{"compound": "δ2-molybdenum mononitride", "method": "r2SCAN meta-GGA", "density of states N(E) averaged over approximately EF ± 0.2 eV [states/eV per atom]": 0.452, "⟨vF⟩ [10⁵ m/s]": 7.190}
{"compound": "monoclinic In₄S₂Se₃Te", "space_group": "Pm, no. 6", "system": "pressurized to 1.5 GPa", "method": "r²SCAN+D3(BJ)", "atomic volume [Å^3/atom]": 25.4}
{"compound": "monoclinic SnReSSe₃", "space_group": "Pm, no. 6", "method": "r²SCAN+SOC", "magnetic moment [μ_B/atom]": 0.25}
{"compound": "tetragonal SrZn₄Ge₃", "space_group": "P4/mmm, no. 123", "method": "DFT (PBEsol)", "density of states N(E) averaged over approximately EF ± 0.2 eV [states/eV per atom]": 0.225, "Voigt–Reuss–Hill shear modulus [GPa]": 23.26, "VRH-averaged elastic modulus E [GPa]": 62.53, "elastic modulus C11 [GPa]": 90.15, "elastic modulus C12 [GPa]": 54.37, "elastic modulus C13 [GPa]": 53.14}
{"compound": "B7N5P2", "space_group": "R3m", "method": "optPBE-vdW", "density of states N(E) averaged over approximately EF ± 0.4 eV [states/eV per atom]": 0.049}
{"compound": "trigonal VTaNbN₃", "space_group": "P3m1, no. 156", "method": "DFT (PBEsol)", "enthalpy of formation [eV per atom]": -1.14}
{"compound": "tetragonal VNbTaO₆", "space_group": "P4₂nm, no. 102", "system": "without spin polarization", "method": "r2SCAN meta-GGA", "remark": "doubtful", "calculated band-gap energy [eV]": 0.00}
{"compound": "cubic MnIrCoSn", "space_group": "F4̄3m, no. 216", "method": "HSE12s", "density of states N(E) averaged over approximately EF ± 0.2 eV [states/eV per atom]": 0.358, "electron spin polarization in an energy window around EF [%]": -8.58, "Voigt–Reuss–Hill shear modulus [GPa]": 67.34, "VRH-averaged elastic modulus E [GPa]": 174.9, "elastic modulus C11 [GPa]": 194.9, "elastic modulus C12 [GPa]": 119.7}
{"compound": "tetragonal Pd₄FeNi₄", "space_group": "I4/mmm, no. 139", "method": "HSE12s", "magnetic moment [μ_B/atom]": 0.88}
{"compound": "monoclinic In₄SnSb₂Se", "space_group": "C2, no. 5", "method": "PET-OMAD-S (machine-learned potential)", "atomic volume [Å^3/atom]": 33.5}
{"compound": "β-CuCNS", "space_group": "R3m, no. 160", "system": "+1.6% [112̄0] uniaxial strain", "method": "GLLB-SC", "remark": "doubtful", "CBM effective mass [m_e]": 0.53}
{"compound": "VSnPtSe6", "space_group": "Cm", "system": "spins ferromagnetic", "method": "DFT-LDA", "density of states N(E) averaged over approximately EF ± 0.4 eV [states/eV per atom]": 0.560, "electron spin polarization in an energy window around EF [%]": 44.93, "maximum site-projected spin moment [μ_B]": 1.232}
{"compound": "tetragonal K₂CaBr₄", "space_group": "I4/mmm, no. 139", "system": "cell parameters taken from Rb₂CaBr₄", "method": "rMS-RPBEl", "CBM effective mass [m_e]": 0.45}
{"compound": "hexagonal Hf₆Sb₂As", "space_group": "P6̄2m, no. 189", "method": "DFT (PBEsol)", "density of states N(E) averaged over approximately EF ± 0.2 eV [states/eV per atom]": 0.828}
{"compound": "CaSc2O4", "space_group": "Pnma", "method": "PBE0", "calculated band-gap energy [eV]": 5.96}
{"compound": "monoclinic MoW₃Rh₈", "space_group": "Cm, no. 8", "system": "Cm ordered phase", "method": "HSE06 hybrid DFT", "calculated band-gap energy [eV]": 0.00}